At the scalar-relativistic LDA level, the Ar + As system (two neutral atoms in free space) (lowest electronic state found, relative to the separated-atom limit) (remark: not checked against measurements) shows an interatomic potential energy U(r) at r = 1.8 Å of 4.179 eV, an interatomic potential energy U(r) at r = 2 Å of 2.171 eV, an interatomic potential energy U(r) at r = 2.2 Å of 1.389 eV, an interatomic potential energy U(r) at r = 2.4 Å of 0.945 eV, an interatomic potential energy U(r) at r = 2.6 Å of 0.433 eV and an interatomic potential energy U(r) at r = 2.8 Å of 0.168 eV. At the scalar-relativistic ωB97M-V level, the N + Cl system (two neutral atoms in free space) (lowest electronic state found, relative to the separated-atom limit) (remark: not checked against measurements) shows an interatomic potential energy U(r) at r = 0.8 Å of 68.55 eV, an interatomic potential energy U(r) at r = 0.9 Å of 36.68 eV, an interatomic potential energy U(r) at r = 1 Å of 18.41 eV, an interatomic potential energy U(r) at r = 1.1 Å of 8.130 eV, an interatomic potential energy U(r) at r = 1.2 Å of 2.460 eV and an interatomic potential energy U(r) at r = 1.3 Å of -0.571 eV. According to scalar-relativistic MP2, the He + Lu system (two neutral atoms in free space) (lowest electronic state found, relative to the separated-atom limit) (remark: not checked against measurements; less sure, as one determinant describes the pair poorly) has an interatomic potential energy U(r) at r = 1.8 Å of 1.370 eV, an interatomic potential energy U(r) at r = 2 Å of 0.984 eV, an interatomic potential energy U(r) at r = 2.2 Å of 0.729 eV, an interatomic potential energy U(r) at r = 2.4 Å of 0.514 eV, an interatomic potential energy U(r) at r = 2.6 Å of 0.356 eV and an interatomic potential energy U(r) at r = 2.8 Å of 0.240 eV. According to scalar-relativistic PBE0, the Al + Se system (two neutral atoms in free space) (lowest electronic state found, relative to the separated-atom limit) (remark: not checked against measurements) has an interatomic potential energy U(r) at r = 0.5 Å of 899.4 eV, an interatomic potential energy U(r) at r = 0.7 Å of 300.0 eV, an interatomic potential energy U(r) at r = 0.8 Å of 180.4 eV, an interatomic potential energy U(r) at r = 0.9 Å of 114.0 eV, an interatomic potential energy U(r) at r = 1 Å of 74.93 eV and an interatomic potential energy U(r) at r = 1.1 Å of 50.14 eV.